DFT results

1. PuLi2F6 in P-31m, no. 162: r2SCAN meta-GGA μ_0M_s 0.44 T
2. Pu2O3 in Ia-3: r2SCAN meta-GGA μ_0M_s 1.40 T
3. PuInK2Cl6 in P21/c, no. 14: r2SCAN+U μ_0M_s 0.18 T
4. CuPt12Co3 in P4/mmm, no. 123: r2SCAN meta-GGA μ_0M_s 0.46 T, P(EF) -2 %
5. MnVTi in Imma, no. 74: r2SCAN meta-GGA μ_0M_s 0.072 T, P(EF) 46 %
6. Al8Zr3Y in R3m, no. 160: r2SCAN meta-GGA μ_0M_s 0.023 T, P(EF) 25 %
7. SrMn(SO4)2 in R-3: r2SCAN+U μ_0M_s 0.40 T
8. Cu9Mn3La2P7 in P-6, no. 174: r2SCAN meta-GGA μ_0M_s 0.18 T, P(EF) -5 %
9. PdRhNi2 in Pmmm, no. 47: r2SCAN meta-GGA μ_0M_s 0.70 T, P(EF) -57 %
10. Co4UB4 in P42/nmc, no. 137: r2SCAN meta-GGA μ_0M_s 0.20 T, P(EF) 32 %
11. MoUO5 in C2/c, no. 15: r2SCAN+U μ_0M_s 0.24 T
12. Ce2Ni7 in P63/mmc: r2SCAN meta-GGA μ_0M_s 0.038 T, P(EF) -46 %; vs experiment: saturation moment per atom 0.0289 μB